Computed values

Task: estimate the DFT-r2SCAN result for Pd8Se [P-62m].
Answer: mean interband ε″ (800–2500 nm) 74

Task: estimate the DFT-r2SCAN result for Hf₇Bi intermetallic [I4/mmm].
Answer: mean interband ε″ (800–2500 nm) 44

Q: What does DFT-r2SCAN give for NbV₅Sb₂ (niobium vanadium antimonide) [P4̄m2]?
A: The mean interband ε″ (800–2500 nm) is 48.

Q: What does DFT-r2SCAN give for ScMg₄ intermetallic [I4/m]?
A: The mean interband ε″ (800–2500 nm) is 48.

Task: estimate the DFT-r2SCAN result for Pt₃Cu₂Au intermetallic [Fddd].
Answer: mean interband ε″ (800–2500 nm) 67

Q: What does DFT-r2SCAN give for La₅CS₄ [I4/m]?
A: The mean interband ε″ (800–2500 nm) is 3.1.

Task: estimate the DFT-r2SCAN result for YTiIr₂Ga intermetallic [I4̄m2].
Answer: mean interband ε″ (800–2500 nm) 32

Task: estimate the DFT-r2SCAN result for ordered SrIn₀.₅Ga₀.₅ [P4/mmm].
Answer: mean interband ε″ (800–2500 nm) 58